DFT results

KO3Cl (space group #62) (applied [001]–[100] shear of +2.25%) was studied in GLLB-SC (remark: doubtful), where its electron effective mass m* equals 3.28 mₑ. Ga2AlPSb2 (space group P3m1) was studied in PET-MAD-S 1.6 (machine-learned potential), where its shear modulus (VRH average) equals 32.39 GPa, its E_VRH equals 81.40 GPa, its C11 equals 100.1 GPa, its C12 equals 32.83 GPa, its C13 equals 28.91 GPa and its C33 equals 121.0 GPa.